[PBEsol+SOC] tetragonal CaFe₂Si₂ (I4/mmm, tetragonal), uniaxial strain ∥ [100]: -2%: mean density of states in a window of roughly ±0.2 eV centred on EF = 0.866 states/eV per atom, maximum spin magnetic moment on a single atom = 1.496 μB, maximum absolute local orbital moment = 0.044 μB